ScNbPTe2 (space group R3m)
functional: r2SCAN+rVV10
average DOS within approximately ±0.2 eV of the Fermi level: 0.638 states/eV per atom

Ta2NbN3 (space group P-6), +2% biaxial strain in the (10-10) plane
functional: LDA
remark: doubtful: the average over energy may be far from the value at the Fermi level itself, and can even change the other way
average DOS within approximately ±0.2 eV of the Fermi level: 0.119 states/eV per atom

antifluorite Mg2Pb, +1.5% biaxial strain in the (001) plane, other dimensions held
functional: LDA
remark: doubtful: the k-mesh, or the interpolation on it, may be too coarse
average DOS within approximately ±0.2 eV of the Fermi level: 0.132 states/eV per atom

manganese cobalt boride (MnCoB2) (space group Pmn21)
functional: PBEsol
average DOS within approximately ±0.2 eV of the Fermi level: 0.517 states/eV per atom
electron spin polarization in an energy window around EF: -46.04 %
highest spin magnetic moment among all atomic sites: 1.656 μ_B